Computed values

a-InGaZnO4, Zn atom (bonded to 4 O; to 3 O without the defect; 3.12 Å from the defect) at interstitial H (charge -1; as a hydroxyl; nearest metals Ga at 2.4 Å, In at 2.5 Å, In at 2.7 Å, In at 2.9 Å and In at 3.1 Å) by HSE06 on r2SCAN geometries (remark: such values missed their lab check; a learned potential made the glass; metals trap two of the electrons, and in HSE06 such forms are almost never as stable as charge +1; includes a lasting rearrangement of the glass) → quadrupole coupling C_Q of ⁶⁷Zn 19.3 MHz